DFT results

Calculations on La2SnI2 [P-3m1] with PET-OMat-S+D3(BJ) (machine-learned potential) yield an average volume per atom of 39.1 Å³/atom.